DFT results

We ran HSE06 on Fr2KMoCl6 (Fm-3m) and found that its calculated direct gap E$_{g}$^dir is 3.75 eV.
We ran HSE06 on LiGdOSe (#129) and found that its calculated direct gap E$_{g}$^dir is 3.56 eV.
When orthorhombic SrH$_{2}$ is calculated with GW (G₀W₀@r²SCAN), the calculated direct gap E$_{g}$^dir is 6.12 eV, the quasi-particle pole strength at the valence band top is 0.78, the quasiparticle weight at the conduction band minimum is 0.82, the calculated band gap with SOC is 5.36 eV and the calculated smallest same-k valence-to-conduction gap with SOC is 6.12 eV.
We ran HSE06 on Eu6OsO12 (R-3) and found that its calculated direct gap E$_{g}$^dir is 1.13 eV.
When Rb2KHg2F7 (I4/mmm) is calculated with HSE06, the calculated direct gap E$_{g}$^dir is 4.66 eV, the calculated band gap with SOC is 2.90 eV and the calculated smallest same-k valence-to-conduction gap with SOC is 4.54 eV.
We ran HSE06 on TlCdMoF6 (P-31c) and found that its calculated direct gap E$_{g}$^dir is 3.54 eV.
We ran r²SCAN+U on NaPuO2 (C2/c) and found that its calculated direct gap E$_{g}$^dir is 1.10 eV and its calculated band gap with SOC is 0.79 eV.
When C2H4N6O (Pnn2) is calculated with HSE06, the calculated direct gap E$_{g}$^dir is 5.36 eV and the calculated band gap with SOC is 4.94 eV.
We ran HSE06 on BaCu$_{2}$S$_{2}$ (#141) and found that its calculated direct gap E$_{g}$^dir is 2.71 eV and its calculated band gap with SOC is 2.71 eV. In experiments on BaCu2S2 (α, Pnma), the band gap is 2.3 eV.
We ran HSE06 on La$_{7}$CoCl$_{12}$ (#148) and found that its calculated direct gap E$_{g}$^dir is 0.62 eV, its calculated band gap with SOC is 0.57 eV and its calculated smallest same-k valence-to-conduction gap with SOC is 0.61 eV.
We ran r2SCAN on Ra$_{2}$Cu$_{2}$CmNbO$_{8}$ (#123) and found that its calculated direct gap E$_{g}$^dir is 0.41 eV.
We ran HSE06 on SrAgP (P63/mmc) and found that its calculated direct gap E$_{g}$^dir is 0.90 eV and its calculated band gap with SOC is 0.89 eV.
We ran GW (G₀W₀@r²SCAN) on ZnAl$_{2}$Se$_{2}$S$_{2}$ (#5) and found that its calculated direct gap E$_{g}$^dir is 4.31 eV, its quasi-particle pole strength at the valence band top is 0.79, its quasiparticle weight at the conduction band minimum is 0.81, its calculated band gap with SOC is 4.22 eV and its calculated smallest same-k valence-to-conduction gap with SOC is 4.27 eV.
We ran HSE06 on RbYGeS$_{4}$ (#11) and found that its calculated direct gap E$_{g}$^dir is 3.26 eV and its calculated band gap with SOC is 3.14 eV.
We ran HSE06 on pyrochlore La$_{2}$Ti$_{2}$O$_{7}$ and found that its calculated direct gap E$_{g}$^dir is 4.43 eV and its calculated band gap with SOC is 4.42 eV. Measurements on La2Ti2O7 (P21) find an optical gap of 4.0 eV.
We ran HSE06 on MgHg$_{2}$CdTe$_{4}$ (#121) and found that its calculated direct gap E$_{g}$^dir is 1.11 eV, its calculated band gap with SOC is 0.82 eV and its calculated smallest same-k valence-to-conduction gap with SOC is 0.82 eV.
We ran HSE06 on YCl$_{3}$ (#163) and found that its calculated direct gap E$_{g}$^dir is 6.28 eV and its calculated band gap with SOC is 6.03 eV.
When KHgPuS$_{3}$ (#63) is calculated with HSE06, the calculated direct gap E$_{g}$^dir is 1.92 eV.
We ran r²SCAN+U on K$_{2}$UPuO$_{6}$ (#225) and found that its calculated direct gap E$_{g}$^dir is 1.72 eV and its calculated band gap with SOC is 1.29 eV.
We ran GW (G₀W₀@r²SCAN) on In$_{6}$WO$_{12}$ (#148) and found that its calculated direct gap E$_{g}$^dir is 3.92 eV, its quasi-particle pole strength at the valence band top is 0.74, its quasiparticle weight at the conduction band minimum is 0.83, its calculated band gap with SOC is 3.76 eV and its calculated smallest same-k valence-to-conduction gap with SOC is 3.92 eV.
We ran r²SCAN+rVV10 on K$_{2}$TlInSe$_{4}$ (#82) and found that its calculated direct gap E$_{g}$^dir is 1.24 eV and its calculated band gap with SOC is 1.22 eV.
We ran HSE06 on Cu$_{2}$InRuO$_{6}$ (#2) and found that its calculated direct gap E$_{g}$^dir is 2.24 eV.
When Ce$_{3}$Cu$_{3}$Sb$_{4}$ (#220) is calculated with HSE06, the calculated direct gap E$_{g}$^dir is 0.59 eV.
When Zr$_{2}$ON$_{2}$ (#8) is calculated with HSE06, the calculated direct gap E$_{g}$^dir is 2.97 eV and the calculated band gap with SOC is 2.68 eV.
We ran r²SCAN+U on Ce3BiO4Cl4 (Pmm2) and found that its calculated direct gap E$_{g}$^dir is 1.49 eV and its calculated band gap with SOC is 1.22 eV.
When MgCoP$_{2}$O$_{7}$ (#2) is calculated with HSE06, the calculated direct gap E$_{g}$^dir is 4.87 eV.
When C$_{10}$H$_{8}$Cl$_{2}$N$_{8}$Zn (#9) is calculated with HSE06, the calculated direct gap E$_{g}$^dir is 4.58 eV and the calculated band gap with SOC is 4.48 eV.
We ran HSE06 on LiReO$_{4}$ (#2) and found that its calculated direct gap E$_{g}$^dir is 5.74 eV, its calculated band gap with SOC is 5.71 eV and its calculated smallest same-k valence-to-conduction gap with SOC is 5.71 eV.
When Bi$_{3}$AuO$_{6}$ (#36) is calculated with r2SCAN, the calculated direct gap E$_{g}$^dir is 1.98 eV and the calculated band gap with SOC is 1.84 eV.
We ran HSE06 on Li$_{2}$PdP$_{2}$O$_{7}$ (#74) and found that its calculated direct gap E$_{g}$^dir is 2.97 eV and its calculated band gap with SOC is 2.95 eV.
We ran r²SCAN+U on Cs$_{2}$BiCu$_{3}$F$_{12}$ (#166) and found that its calculated direct gap E$_{g}$^dir is 0.62 eV and its calculated band gap with SOC is 0.55 eV.
When CuScOS (#166) is calculated with HSE06, the calculated direct gap E$_{g}$^dir is 2.66 eV and the calculated band gap with SOC is 2.30 eV.